1. La0.5Bi0.5GaO3/Sr0.5Ca0.5TiO3 interface grown on La0.5Bi0.5GaO3(001): a dielectric-dependent hybrid with spin–orbit coupling valence-band offset (La0.5Bi0.5GaO3 minus Sr0.5Ca0.5TiO3) 0.432 eV, computed band gap Eg of La0.5Bi0.5GaO3 4.082 eV, computed band gap Eg of Sr0.5Ca0.5TiO3 3.629 eV
2. Rh(111) on ZrSiO4(100) (zircon structure): r2SCAN+rVV10 with HSE06 band edges Schottky barrier height for electrons 2.72 eV